DFT results

1. Hg4ScF5 (Cmmm): rev-vdW-DF2 enthalpy of formation -2.1 eV atom⁻¹
2. AgMgInCl6 (P312): optB86b-vdW enthalpy of formation -1.4 eV atom⁻¹
3. Mo2PoSe4 (P-3m1): r2SCAN+rVV10 enthalpy of formation -0.6 eV atom⁻¹
4. CoRh2Zn (Pmc21): r2SCAN enthalpy of formation -0.2 eV atom⁻¹
5. LaMg2P2 (P-3m1): PBE enthalpy of formation -1.0 eV atom⁻¹
6. LaAuPb2 (P4/nmm): r2SCAN enthalpy of formation -0.6 eV atom⁻¹
7. KSi2N3 (Cmc2_1): HSE06 enthalpy of formation -1.0 eV atom⁻¹
8. LaYBi2 (R-3m): r2SCAN+rVV10 enthalpy of formation -1.2 eV atom⁻¹